Calculated properties

When cubic TiVFeCo (1 1 0) (F-43m) (8.2 Å film) is calculated with BEEF-vdW (remark: doubtful: it includes the strain energy of another functional's geometry), the surface formation energy is 2.28 J m-2.

When rhombohedral Bi2AsSe (11-20) (R-3m) (10.2 Å film) is calculated with DFT (LDA) (remark: doubtful: it includes the strain energy of another functional's geometry), the surface formation energy is 0.49 J m-2.

When tetragonal SrIr2In2 (1 0 0) (I4/mmm) (4.5 Å film) is calculated with SevenNet-l3i5 (machine-learned potential), the surface formation energy is 0.75 J m-2.

We ran DFT-r2SCAN on cubic ScAuZnIn (1 1 0) (F-43m) (11.7 Å film) and found that its surface formation energy is 0.93 J m-2.

We ran DFT-PBEsol on tetragonal MnRh5Cu2 (1 0 0) (I4/mmm) (5.6 Å film) and found that its surface formation energy is 2.57 J m-2.

We ran PET-OMat-S (machine-learned potential) on orthorhombic LaCoAl (1 0 0) (Pbcm) (5.6 Å film) and found that its surface formation energy is 0.46 J m-2.

When monoclinic Nb5In2 (0 0 1) (C2/m) (14.7 Å film) is calculated with vdW-DF3-opt2 (remark: doubtful: it includes the strain energy of another functional's geometry), the surface formation energy is 2.15 J m-2.

When cubic MgPd2Ga (1 1 0) (Fm-3m) (8.7 Å film) is calculated with DFT-PBEsol, the surface formation energy is 1.18 J m-2.

When tetragonal Ca4Mg (1 1 0) (I4/m) (13.6 Å film) is calculated with PET-OMat-S (machine-learned potential), the surface formation energy is 0.37 J m-2.

We ran PET-OMat-S (machine-learned potential) on trigonal Ta2W3Mo4 (11-20) (P-3m1) (8.9 Å film) and found that its surface formation energy is 2.93 J m-2.

When orthorhombic AgCuS (1 0 0) (Pnma) (7.9 Å film) is calculated with DFT-PBEsol, the surface formation energy is 0.70 J m-2.

When the (100) surface of Rb4IrO4 (I4/m) (12.2 Å film) is calculated with DFT-PBEsol (remark: not the ground state), the surface formation energy is 0.44 J m-2.